First-principles data

A Hf-on-Sr substitution in SrCa2Cu2 (P4/mbm, No. 127) (1-in-6 replacement) was studied in r2SCAN, where its N(E) within ~0.4 eV of EF equals 0.682 states/eV per atom.
Within PBEsol, ordered PdGe0.25Si0.75 (Pm, No. 6) is found to have a N(E) within ~0.4 eV of EF of 0.276 states/eV per atom.
Within HSE06, a neutral Sr vacancy (site 1 of 2) in Sr8Sb5Te (I-4) (28-atom cell) is found to have a N(E) within ~0.4 eV of EF of 0.535 states/eV per atom.
Within PBEsol, Cu3IrIn8 (Pm-3m, No. 221) (remark: doubtful) is found to have a N(E) within ~0.4 eV of EF of 0.407 states/eV per atom, a G_Hill of 35.01 GPa, an aggregate Young's modulus Y (VRH) of 91.65 GPa, a ΔE_mix vs. Fm-3m IrIn2 and Fm-3m CuIn2 of -2.126 meV per atom, a Hill-averaged Poisson ratio of 0.309 and a polycrystalline longitudinal sound velocity of 3.809 km s⁻¹.
A neutral La self-interstitial in La3Te2S (P-3m1, No. 164) (supercell of 24 atoms) was studied in N12, where its N(E) within ~0.4 eV of EF equals 0.869 states/eV per atom.
A Cd-on-In substitution in RhPdIn2 (P4/mmm, No. 123) (1-in-16 replacement) was studied in HSE06, where its N(E) within ~0.4 eV of EF equals 0.307 states/eV per atom.
Within LDA, Pd2CoNiSb8 (P-1, No. 2) is found to have a N(E) within ~0.4 eV of EF of 0.482 states/eV per atom.
CaRhBi2 (P4/nmm, No. 129) was studied in r2SCAN, where its N(E) within ~0.4 eV of EF equals 0.575 states/eV per atom.
Within OFR2, Sr substituting for Ca in 6R-CaSi2 (R-3m) (1 in 8) is found to have a N(E) within ~0.4 eV of EF of 0.165 states/eV per atom.
ditantalum silicide (I4/mcm, No. 140) was studied in optB88-vdW, where its N(E) within ~0.4 eV of EF equals 0.602 states/eV per atom.
Within r2SCAN, an Y-on-Nb substitution (7-fold site) in Nb5Te4 (I4/m, No. 87) (1-in-15 replacement) (remark: doubtful: the cells may differ in a second way, such as a distortion that only some of them made, so their differences needn't come from the stated change) is found to have a N(E) within ~0.4 eV of EF of 0.421 states/eV per atom.
Within optPBE-vdW, cobalt monoboride (Cmcm, No. 63) is found to have a N(E) within ~0.4 eV of EF of 0.498 states/eV per atom.
Pt substituting for Al (6-fold site) in delta-Al3Ni2 (P-3m1) (1 in 18) was studied in HSE06, where its N(E) within ~0.4 eV of EF equals 0.288 states/eV per atom.
Within SOGGA, an Au-on-Ni substitution in L10 NiFe (1-in-16 replacement) is found to have a N(E) within ~0.4 eV of EF of 0.792 states/eV per atom, a spin polarisation of the electronic states near the Fermi level of -43.36 %, a total spin moment ms of the cell of 52.1 Bohr magnetons and a maximum local spin moment of 2.667 Bohr magnetons.
A neutral Si vacancy (site 3 of 5) in Pt7PdGe3Si5 (Pm) (32-atom cell) was studied in HSE06, where its N(E) within ~0.4 eV of EF equals 0.184 states/eV per atom.
A Zn-on-Cu substitution in MgScCu2 (P4/mmm, No. 123) (1-in-16 replacement) was studied in TASK, where its N(E) within ~0.4 eV of EF equals 0.445 states/eV per atom.
Within BEEF-vdW, kotulskite (palladium monotelluride) is found to have a N(E) within ~0.4 eV of EF of 0.559 states/eV per atom.
Within r2SCAN+D3(BJ)-ATM, MgScGa (P6_3/mmc, No. 194) is found to have a N(E) within ~0.4 eV of EF of 0.287 states/eV per atom.
Within r2SCAN+SOC, Hf2ZrC2N (P3m1, No. 156) is found to have a N(E) within ~0.4 eV of EF of 0.155 states/eV per atom.
A Bi-on-Mo substitution in A15 Mo3Al (Pm-3n, No. 223) (dopant: Bi, 8.33%) was studied in r2SCAN, where its N(E) within ~0.4 eV of EF equals 0.620 states/eV per atom.
Within N12, WPd12Sn3 (P4/mmm, No. 123) is found to have a N(E) within ~0.4 eV of EF of 0.533 states/eV per atom.
A K-on-Sr substitution (site 2 of 2) in BaSr2Cu (R3m, No. 160) (1-in-14 replacement) was studied in r2SCAN, where its N(E) within ~0.4 eV of EF equals 0.997 states/eV per atom.
A neutral O-site vacancy (next to 1 V) in Y6VO12 (R-3, No. 148) (supercell of 38 atoms) was studied in PBEsol, where its N(E) within ~0.4 eV of EF equals 0.000 states/eV per atom and its maximum local spin moment equals 0.000 Bohr magnetons.
ordered Nb3Mo0.5W0.5 (Cmmm, No. 65) was studied in r2SCAN, where its N(E) within ~0.4 eV of EF equals 1.085 states/eV per atom and its ΔE_mix vs. P4/mmm Nb3Mo and P4/mmm Nb3W equals -0.331 meV per atom.